DFT results

Calculations on a free-standing (100) film of 8 cation layers cut from tetragonal (P42/nmc) ZrO2 (indexed on a 3.6 × 3.6 × 5.2 Å cell, with 1 H2O taken up on each face per 37 Å² cell) with r²SCAN+rVV10 (remark: not checked against measurements; it may have no barrier to the lower form; only metastable) yield a bond length averaged over cation layer 1 as counted from each of the two surfaces of 2.097 angstrom, a bond length averaged over cation layer 2 as counted from each of the two surfaces of 2.168 angstrom, a bond length averaged over cation layer 3 as counted from each of the two surfaces of 2.143 angstrom and a bond length averaged over cation layer 4 as counted from each of the two surfaces of 2.152 angstrom.
With r²SCAN+rVV10, we obtain for a free-standing (001) film of 6 cation layers cut from polar orthorhombic (Pca21) Hf0.5Zr0.5O2 (polar axis c, Hf and Zr in alternate planes, at -1.5% biaxial strain, with 1 × (OH⁻ added on the positive face and H⁺ added on the negative face) per 26 Å² cell) (remark: not checked against measurements) an average bond length in cation layer 1 from the positive polar surface of 2.079 angstrom, an average bond length in cation layer 2 from the positive polar surface of 2.130 angstrom, an average bond length in cation layer 3 from the positive polar surface of 2.127 angstrom, an average bond length in cation layer 4 from the positive polar surface of 2.128 angstrom, an average bond length in cation layer 5 from the positive polar surface of 2.128 angstrom and an average bond length in cation layer 6 from the positive polar surface of 2.092 angstrom.
Calculations on a free-standing (111) slab of polar orthorhombic (Pca21) HfO2 with 5 cation layers (biaxially strained by +3%, bare surfaces, polar axis [001]) with r²SCAN+rVV10 (remark: not checked against measurements) yield an average bond length in cation layer 1 from the positive polar surface of 2.108 angstrom, an average bond length in cation layer 2 from the positive polar surface of 2.125 angstrom, an average bond length in cation layer 3 from the positive polar surface of 2.126 angstrom, an average bond length in cation layer 4 from the positive polar surface of 2.131 angstrom and an average bond length in cation layer 5 from the positive polar surface of 2.117 angstrom.